{"compound": "bare θ-TaN(0001), ending in Ta", "system": "C atom (in C4H12NSi; bonded to 3 H and Si) of reacted SiMe3(NMe2) (split into C4H12NSi (on Ta), CH2 (on Ta) and H (on Ta)), surface concentration Γ = 1.12 nm⁻²", "method": "r2SCAN+rVV10", "remark": "the surface is metastable, as it has a lower form; other products may be lower", "smallest bonded C–H distance [angstrom]": 1.09, "C-H bond length (max) [angstrom]": 1.10, "C–Si bond length [angstrom]": 1.90, "z − z(top heavy atom of the adsorbate-free surface) [angstrom]": 3.5}